DFT results

a single Pt adatom on bare InAs(110) | DFT (PBEsol) (remark: the same calculation in r2SCAN+rVV10 missed its lab check on barriers; the adatom is metastable, as it's lower once it enters or rearranges the surface; it may sink or react before it hops) | hopping diffusion barrier along the second easiest direction: 1.363 eV